Calculated properties

* amorphous SiO2 surface model (OH coverage = 4.1 nm⁻²), band of the symmetric C-H stretch of CH3 bonded to N (2 modes per cell) at the reacting site before the step O-H* + (O)2Hf(NEtMe)2* → (O)3Hf(NEtMe)* + HNEtMe (earlier: Hf(NEtMe)4 binds at O-H and loses NEtMe as HNEtMe, then the grafted group loses NEtMe as HNEtMe to another O-H), 1.5 nm² cell: r2SCAN+rVV10 (remark: such values missed their lab check in r2SCAN+rVV10; one small patch, and a learned potential made the glass) harmonic wavenumber of the band's lowest mode 2950 cm-1, harmonic wavenumber of the band's highest mode 2971 cm-1, harmonic wavenumber (as seen by a field normal to the surface) 2950 cm-1, harmonic wavenumber (as seen by a field parallel to the surface) 2966 cm-1